Simulation summary

Q: What does DFT-PBEsol give for (Ba, Ta)-codoped t-Hf0.5Zr0.5O2 (P42/nmc) with dopants on 3.12% and 6.25% of cation sites, respectively (0 GPa, Zr15Hf14Ta2BaO64 quasirandom supercell, single configuration) (remark: the same calculation in r2SCAN+rVV10 missed its lab check; the tetragonal cell is distorted, and is tetragonal only on average)?
A: The energy above the polar orthorhombic phase (Pca2_1) is 33.1 meV per formula unit.

Task: estimate the DFT (LDA) result for monoclinic (P21/c) ZrO2 with Sr on 6.25% of the cation sites and Ta on 12.5% of the cation sites (stress-free, one quasi-random Zr26Ta4Sr2O64 cell) (remark: not checked against measurements).
Answer: energy above the polar orthorhombic phase (Pca2_1) -47.0 meV per formula unit

Task: estimate the DFT-PBEsol result for monoclinic P21/c HfO2 with 6.25% cation-site Tm doping and 1.56% of O sites vacant for charge compensation (0 GPa, Hf30Tm2O63 quasirandom supercell, single configuration) (remark: not checked against measurements).
Answer: energy above the polar orthorhombic phase (Pca2_1) -52.1 meV per formula unit

Q: What does DFT-PBEsol give for P42/nmc-phase Hf0.5Zr0.5O2 whose cation sites are 6.25% Y and whose anion sites are 3.12% H (0 GPa, Hf15Zr15Y2O62H2 quasirandom supercell, single configuration) (remark: the same calculation in r2SCAN+rVV10 missed its lab check)?
A: The energy above the polar orthorhombic phase (Pca2_1) is 36.6 meV per formula unit.

Task: estimate the r2SCAN+rVV10 result for antipolar o-Hf0.5Zr0.5O2 (Pbca) doped with 6.25 cat.% Al and with H on 3.12% of the anion sites (0 GPa, Hf15Zr15Al2O62H2 quasirandom supercell, single configuration) (remark: not checked against measurements).
Answer: energy above the polar orthorhombic phase (Pca2_1) -2.5 meV per formula unit

Q: What does DFT (LDA) give for antipolar Pbca-HfO2 with 3.12% of the host cations replaced by calcium and 3.12% by molybdenum (0 GPa, Hf30CaMoO64 quasirandom supercell, single configuration) (remark: not checked against measurements)?
A: The energy above the polar orthorhombic phase (Pca2_1) is -19.7 meV per formula unit.

Task: estimate the DFT-PBEsol result for antipolar o-ZrO2 (Pbca) doped with 6.25 cat.% Y and with Cl on 3.12% of the anion sites (0 GPa, Zr30Y2O62Cl2 quasirandom supercell, single configuration) (remark: not checked against measurements).
Answer: energy above the polar orthorhombic phase (Pca2_1) -14.1 meV per formula unit

Q: What does HSE06 on r2SCAN+rVV10 geometries give for monoclinic (P21/c) Hf0.5Zr0.5O2 with Ho on 12.5% of the cation sites and compensating vacancies on 3.12% of the O sites (stress-free, one quasi-random Hf14Zr14Ho4O62 cell) (remark: not checked against measurements)?
A: The energy above the polar orthorhombic phase (Pca2_1) is -39.4 meV per formula unit.

Task: estimate the DFT (LDA) result for antipolar o-ZrO2 (Pbca) doped with 6.25 cat.% Nb and with N on 3.12% of the anion sites (0 GPa, Zr30Nb2O62N2 quasirandom supercell, single configuration) (remark: not checked against measurements).
Answer: energy above the polar orthorhombic phase (Pca2_1) -9.4 meV per formula unit

Task: estimate the r2SCAN+rVV10 result for Ca-doped antipolar orthorhombic Pbca Hf0.25Zr0.75O2 with 6.25% Ca on the cation sites and 3.12% charge-compensating O vacancies on the O sites (0 GPa, Zr23Hf7Ca2O62 quasirandom supercell, single configuration) (remark: not checked against measurements).
Answer: energy above the polar orthorhombic phase (Pca2_1) -16.6 meV per formula unit

Q: What does DFT-r2SCAN give for non-polar orthorhombic (Pbcn) Hf0.75Zr0.25O2 with Si on 3.12% of the cation sites (stress-free, one quasi-random Hf23Zr8SiO64 cell) (remark: not checked against measurements)?
A: The energy above the polar orthorhombic phase (Pca2_1) is 17.4 meV per formula unit.

Task: estimate the HSE06 on r2SCAN+rVV10 geometries result for antipolar Pbca-Hf0.5Zr0.5O2 with 6.25% of the host cations replaced by zinc and 6.25% by tungsten (0 GPa, Hf14Zr14Zn2W2O64 quasirandom supercell, single configuration) (remark: not checked against measurements).
Answer: energy above the polar orthorhombic phase (Pca2_1) -1.2 meV per formula unit

Task: estimate the r2SCAN+rVV10 result for P21/c-phase ZrO2 with 3.12% of the cation sites taken by La and 1.56% of the anion sites taken by Cl (0 GPa, Zr31LaO63Cl quasirandom supercell, single configuration) (remark: not checked against measurements).
Answer: energy above the polar orthorhombic phase (Pca2_1) -32.1 meV per formula unit

Q: What does DFT-PBEsol give for antipolar orthorhombic (Pbca) ZrO2 with Ba on 3.12% of the cation sites and Ta on 6.25% of the cation sites (stress-free, one quasi-random Zr29Ta2BaO64 cell) (remark: not checked against measurements)?
A: The energy above the polar orthorhombic phase (Pca2_1) is -12.3 meV per formula unit.

Q: What does HSE06 on r2SCAN+rVV10 geometries give for tetragonal P42/nmc ZrO2 with Eu substituting 12.5% of the cation sites and charge-compensating vacancies on 3.12% of the O sites (0 GPa, Zr28Eu4O62 quasirandom supercell, single configuration) (remark: the same calculation in r2SCAN+rVV10 missed its lab check; a more distorted form of the stress-free polar phase is lower)?
A: The energy above the polar orthorhombic phase (Pca2_1) is -44.0 meV per formula unit.

Q: What does DFT (LDA) give for monoclinic (P21/c) Hf0.5Zr0.5O2 with Al on 3.12% and Gd on 3.12% of cation sites and compensating vacancies on 1.56% of O sites (0 GPa, Hf15Zr15AlGdO63 quasirandom supercell, single configuration) (remark: not checked against measurements)?
A: The energy above the polar orthorhombic phase (Pca2_1) is -42.0 meV per formula unit.